Computed values

Crystal, Symmetry, Functional, Result
ScCuPbSe3, Cmcm, r2SCAN meta-GGA, mean Bader charge on lead atoms 1.06 e; mean Bader charge on copper atoms 0.32 e; mean Bader charge on scandium atoms 1.78 e; mean Bader charge on selenium atoms -1.05 e
Zr4SiC2S, P-6m2, r2SCAN meta-GGA, mean Bader charge on zirconium atoms 1.74 e; mean Bader charge on silicon atoms -1.21 e; mean Bader charge on carbon atoms -2.18 e; mean Bader charge on sulfur atoms -1.40 e
Sn4ZnAu3Ba2, P-4m2, r2SCAN meta-GGA, mean Bader charge on barium atoms 1.31 e; mean Bader charge on gold atoms -1.04 e; mean Bader charge on zinc atoms -0.03 e; mean Bader charge on tin atoms 0.13 e
RhPt3Ba2O12, R-3m, r2SCAN meta-GGA, mean Bader charge on barium atoms 1.71 e; mean Bader charge on platinum atoms 1.86 e; mean Bader charge on rhodium atoms 1.83 e; mean Bader charge on oxygen atoms -0.90 e